Computed values

| Formula | Space group | Case | Theory | Remark | Result |
|---|---|---|---|---|---|
| AgZn2InS4 | I-42m | (102) surface | r2SCAN meta-GGA | - | IP 5.92 eV |
| GdZn3O4 | P-3m1, no. 164 | - | r2SCAN meta-GGA | - | mass per unit volume 6.63 g/cc; energy relative to competing phases 319 meV atom⁻¹; cohesive energy per atom 4.34 eV atom⁻¹; N(E_F) 0.10 per eV per atom |
| GeRuO4 | P-421m, no. 113 | - | r2SCAN meta-GGA | - | cell volume per atom 10.0 Å^3/atom |
| MgFe4V2O12 | Cm, no. 8 | - | r²SCAN+U | - | cell volume per atom 12.1 Å^3/atom |
| CoSnWO6 | P42nm | - | r²SCAN+U+rVV10 | - | cell volume per atom 11.3 Å^3/atom |
| Mg5Te4S | P21/m, no. 11 | - | r²SCAN+rVV10 | - | mass per unit volume 4.53 g/cc; energy relative to competing phases 75 meV atom⁻¹; cohesive energy per atom 3.29 eV atom⁻¹ |
| Nb2FeCo | Cm, no. 8 | - | r2SCAN meta-GGA | - | formation energy -0.05 eV atom⁻¹ |
| BeB9O13(OH)3 | P1, no. 1 | - | r2SCAN meta-GGA | - | computed band gap E_g 7.44 eV |
| NiCoScF7 | P-1, no. 2 | - | r²SCAN+U | the magnetic order is undecided | maximum local magnetic moment 2.62 μ_B; spontaneous magnetization 0.29 T; energy of the lowest non-ferromagnetic order relative to the ferromagnetic state -9 meV per magnetic atom |
| NaYZn2S4 | P-3m1, no. 164 | - | a learned potential, on a structure that the potential relaxed and DFT didn't | - | volume of the MLFF-optimized structure without DFT optimization 21.19 Å^3/atom; MLFF formation energy E_form of the MLFF-optimised structure without DFT re-optimisation -1.529 eV atom⁻¹; ML-potential decomposition energy (negative if stable, structure relaxed by the potential and not by DFT) 67 meV atom⁻¹ |
| Mg3Sb4S9 | C2/m | - | HSE06 hybrid DFT | - | computed band gap E_g 1.34 eV |
| (211) Heusler Co2FeSi surface | - | - | r²SCAN+rVV10 | - | γ_surf 2.97 J/m2 |